Computed values

formula, symmetry, case, theory, remark, result
CoSi2, -, "B step (close-packed, with a triangular microfacet) on the (111) surface, fluorite structure, unreconstructed, terrace ending in a whole Si-Co-Si layer, one layer high, from the vicinal (553) surface with terraces 14.1 Å wide, third lowest-energy edge termination in PBEsol at midway chemical potentials, whose least coordinated atom is Co with 4 neighbours, with 1 fewer Si atom per period than the crystal and its terraces would have, for the Si atom with 7 neighbours within 2.76 Å", GGA-PBEsol, -, displacement Δz from the ideal bulk site along the outward normal of the vicinal surface -0.02 Å; average bond length change relative to bulk 0.7 %
scandium trialuminide (Al₃Sc), -, "loosely packed step along the [112̄] direction on the (111) facet, L12 structure, unreconstructed, one layer high, from the vicinal (243) surface with terraces 8.6 Å wide, lowest-energy edge termination in PBEsol at midway chemical potentials, whose least coordinated atom is Sc with 6 neighbours, with 0.33 more Sc atoms per period than the crystal and its terraces would have, for the Al atom with 11 neighbours within 3.46 Å", GGA-PBEsol, -, displacement Δz from the ideal bulk site along the outward normal of the vicinal surface 0.09 Å; average bond length change relative to bulk 0.8 %
magnesium oxide (MgO), Fm3̄m, "(211) slab, 15.4 Å slab, relaxed in the 1×1 cell, cut between atomic planes 0.86 Å apart, with Mg and O outermost on both sides, for the O atom 0.42 Å below the outermost atom", r²SCAN, -, outward displacement from the ideal bulk position -0.06 Å; in-plane shift Δr_∥ from the bulk lattice site 0.06 Å; Bader charge -1.62 e; minimum O-Mg distance 1.876 Å
silicon carbide (SiC), P6₃mc, "(0001) slab, 4H polytype, 20.1 Å slab, relaxed in the 1×1 cell, cut between atomic planes 1.89 Å apart, with Si outermost on one side and C on the other, on the side cut with Si outermost, for the C atom 0.61 Å below the outermost atom", r²SCAN, may depend on the slab's thickness, outward displacement from the ideal bulk position 0.01 Å; in-plane shift Δr_∥ from the bulk lattice site 0.00 Å; Bader charge -2.74 e; minimum C-Si distance 1.879 Å; atomic magnetic moment 0.09 μB
Al, Fm-3m, "step along [010] on the (100) surface, unreconstructed, one layer high, from the vicinal (401) surface with terraces 8.0 Å wide, for the Al atom with 6 neighbours within 3.41 Å", GGA-PBEsol, -, displacement Δz from the ideal bulk site along the outward normal of the vicinal surface -0.14 Å; average bond length change relative to bulk -2.5 %
ruthenium aluminide (RuAl), Pm3̄m, "step along [011] on the Al-terminated (100) surface, unreconstructed, one layer high, from the vicinal (3 -1 1) surface with terraces 6.3 Å wide, second lowest-energy edge termination in PBEsol at midway chemical potentials, whose least coordinated atom is Al with 4 neighbours, with 1 more Al atom per period than the crystal and its terraces would have, for the Al atom with 4 neighbours within 3.09 Å", GGA-PBEsol, -, displacement Δz from the ideal bulk site along the outward normal of the vicinal surface -0.26 Å; average bond length change relative to bulk -5.0 %
tungsten (W), Im3̄m, "ledge along [11̄1] on the (110)-oriented surface, unreconstructed, one layer high, from the vicinal (5 4 -1) surface with terraces 11.6 Å wide, mean over the W atoms with 10 neighbours within 3.28 Å", GGA-PBEsol, -, displacement Δz from the ideal bulk site along the outward normal of the vicinal surface -0.07 Å; average bond length change relative to bulk -1.2 %; occupied d-band center relative to the Fermi level -2.43 eV
molybdenum disilicide (MoSi₂), -, "ledge along [001] on the (110)-oriented surface, C11b structure, unreconstructed, one layer high, from the vicinal (530) surface with terraces 9.0 Å wide, for the Mo atom with 6 neighbours within 3.13 Å", GGA-PBEsol, -, displacement Δz from the ideal bulk site along the outward normal of the vicinal surface -0.14 Å; average bond length change relative to bulk -3.4 %; occupied d-band center relative to the Fermi level -2.16 eV
antimony telluride (Sb₂Te₃), R3̄m, "(0001) slab, tetradymite structure, 20.7 Å slab, relaxed in the 1×1 cell, cut between atomic planes 2.98 Å apart, with Te outermost on both sides, for the outermost Te atom", r2SCAN+rVV10, -, outward displacement from the ideal bulk position 0.00 Å; in-plane shift Δr_∥ from the bulk lattice site 0.00 Å; Bader charge -0.36 e; minimum Te-Sb distance 2.998 Å
Si, Fd-3m, "(211) surface, 18.9 Å slab, relaxed in the 1×1 cell, a cut that shares one atomic plane's atoms between the two sides, for the Si atom 1.72 Å below the outermost atom", r²SCAN, "may depend on the slab's thickness; the slab may have begun to change phase, so it may depend on the thickness", outward displacement from the ideal bulk position 0.13 Å; in-plane shift Δr_∥ from the bulk lattice site 0.18 Å; Bader charge -0.05 e; minimum Si-Si distance 2.371 Å
iridium (Ir), Fm3̄m, "loosely packed step along the [112̄] direction on the (111) facet, unreconstructed, one layer high, from the vicinal (465) surface with terraces 13.6 Å wide, for the Ir atom with 6 neighbours within 3.25 Å", GGA-PBEsol, -, displacement Δz from the ideal bulk site along the outward normal of the vicinal surface -0.16 Å; average bond length change relative to bulk -3.3 %; occupied d-band center relative to the Fermi level -2.77 eV
copper (Cu), Fm3̄m, "kink in the [011]-oriented step on the (100) surface, unreconstructed, from the vicinal (29 -5 3) surface with kinks 10.1 Å apart and terraces 9.1 Å wide, mean over the Cu atoms with 10 neighbours within 3.03 Å", GGA-PBEsol, -, displacement Δz from the ideal bulk site along the outward normal of the vicinal surface 0.05 Å; average bond length change relative to bulk -0.2 %; occupied d-band center relative to the Fermi level -2.67 eV
diplatinum silicide (Pt₂Si), I4/mmm, "(101) slab, 16.4 Å slab, relaxed in the 1×1 cell, cut between atomic planes 1.64 Å apart, with Pt outermost on both sides, for the outermost Pt atom", r²SCAN, -, outward displacement from the ideal bulk position -0.25 Å; in-plane shift Δr_∥ from the bulk lattice site 0.29 Å; Bader charge -0.94 e; minimum Pt-Si distance 2.37 Å
molybdenum (Mo), Im3̄m, "step running along [01̄1] that results from misorientation towards (100) on the (211) surface, unreconstructed, one layer high, from the vicinal (12 5 5) surface with terraces 15.3 Å wide, mean over the Mo atoms with 12 neighbours within 3.25 Å", GGA-PBEsol, -, displacement Δz from the ideal bulk site along the outward normal of the vicinal surface 0.02 Å; average bond length change relative to bulk -0.9 %; occupied d-band center relative to the Fermi level -2.59 eV
silicon nitride (Si₃N₄), P6₃/m, "(101̄1) slab, β-Si3N4-type structure, 15.9 Å slab, relaxed in the 1×1 cell, cut between atomic planes 0.26 Å apart, with N outermost on both sides, for the outermost N atom", r²SCAN, may depend on the slab's thickness, outward displacement from the ideal bulk position 0.00 Å; in-plane shift Δr_∥ from the bulk lattice site 0.27 Å; Bader charge -2.17 e; minimum N-Si distance 1.605 Å
nickel monosilicide (NiSi), Pnma, "(100) slab, MnP-type structure, axes b < a < c, 15.3 Å slab, relaxed in the 1×1 cell, cut between atomic planes 0.87 Å apart, with Ni outermost on one side and Si on the other, on the side cut with Si outermost, for the Si atom 0.87 Å below the outermost atom", r²SCAN, r2SCAN probably overstates the clean faces' magnetism, outward displacement from the ideal bulk position 0.01 Å; in-plane shift Δr_∥ from the bulk lattice site 0.16 Å; Bader charge 0.15 e; minimum Si-Ni distance 2.223 Å
niobium (Nb), Im3̄m, "(110) slab, 16.4 Å slab, relaxed in the 1×1 cell, cut between atomic planes 2.34 Å apart, for the Nb atom 2.24 Å below the outermost atom", r²SCAN, -, outward displacement from the ideal bulk position -0.01 Å; in-plane shift Δr_∥ from the bulk lattice site 0.00 Å; Bader charge 0.11 e; minimum Nb-Nb distance 2.782 Å
TaN, P-6m2, "(11-22) surface, WC-type structure, 15.4 Å slab, relaxed in the 1×1 cell, cut between atomic planes 1.03 Å apart, with Ta and N outermost on both sides, for the N atom 2.01 Å below the outermost atom", r²SCAN, -, outward displacement from the ideal bulk position 0.01 Å; in-plane shift Δr_∥ from the bulk lattice site 0.04 Å; Bader charge -1.61 e; minimum N-Ta distance 2.176 Å
NiSi2, -, "A step (close-packed, with a square microfacet) on the (111) surface, fluorite structure, unreconstructed, terrace ending in a whole Si-Ni-Si layer, one layer high, from the vicinal (223) surface with terraces 15.4 Å wide, third lowest-energy edge termination in PBEsol at midway chemical potentials, whose least coordinated atom is Ni with 4 neighbours, with 1 fewer Si atom per period than the crystal and its terraces would have, mean over the Si atoms with 9 neighbours within 2.80 Å", GGA-PBEsol, -, displacement Δz from the ideal bulk site along the outward normal of the vicinal surface -0.01 Å; average bond length change relative to bulk -0.7 %
ruthenium (Ru), P6₃/mmc, "step running along [12̄10] that results from misorientation towards (101̄0) on the (101̄1) surface, unreconstructed, terrace ending in a close pair of planes, one layer high, from the vicinal (40-43) surface with terraces 18.2 Å wide, second lowest-energy edge termination in PBEsol, whose least coordinated atom is Ru with 6 neighbours, for the Ru atom with 6 neighbours within 3.15 Å", GGA-PBEsol, -, displacement Δz from the ideal bulk site along the outward normal of the vicinal surface -0.14 Å; average bond length change relative to bulk -2.7 %; occupied d-band center relative to the Fermi level -2.33 eV
AlN, P63mc, "(01-12) surface, wurtzite structure, 18.3 Å slab, relaxed in the 1×1 cell, a corrugated cut whose sides interlock by 0.61 Å, with N outermost on both sides, on one of the slab's two faces, for the N atom 2.08 Å below the outermost atom", r²SCAN, may depend on the slab's thickness, outward displacement from the ideal bulk position -0.27 Å; in-plane shift Δr_∥ from the bulk lattice site 0.12 Å; Bader charge -2.28 e; minimum N-Al distance 1.826 Å; atomic magnetic moment 0.18 μB
hafnium nitride (HfN), Fm3̄m, "(110) slab, 16.0 Å slab, relaxed in the 1×1 cell, cut between atomic planes 1.60 Å apart, with Hf and N outermost on both sides, for the outermost Hf atom", r²SCAN, r2SCAN probably overstates the clean faces' magnetism, outward displacement from the ideal bulk position -0.03 Å; in-plane shift Δr_∥ from the bulk lattice site 0.00 Å; Bader charge 1.58 e; minimum Hf-N distance 2.209 Å; atomic magnetic moment 0.52 μB
vanadium trialuminide (VAl₃), I4/mmm, "(001) slab, D022 structure, 16.5 Å slab, relaxed in the 1×1 cell, cut between atomic planes 2.06 Å apart, with Al outermost on one side and V and Al on the other, on the side cut with V and Al outermost, for the outermost Al atom", r²SCAN, r2SCAN probably overstates the clean faces' magnetism, outward displacement from the ideal bulk position 0.15 Å; in-plane shift Δr_∥ from the bulk lattice site 0.00 Å; Bader charge -0.08 e; minimum Al-V distance 2.656 Å; atomic magnetic moment 0.06 μB
niobium carbide (NbC), Fm3̄m, "(110) slab, 15.8 Å slab, relaxed in the 1×1 cell, cut between atomic planes 1.58 Å apart, with Nb and C outermost on both sides, for the outermost C atom", r²SCAN, may depend on the slab's thickness; r2SCAN probably overstates the clean faces' magnetism, outward displacement from the ideal bulk position -0.01 Å; in-plane shift Δr_∥ from the bulk lattice site 0.00 Å; Bader charge -1.56 e; minimum C-Nb distance 2.16 Å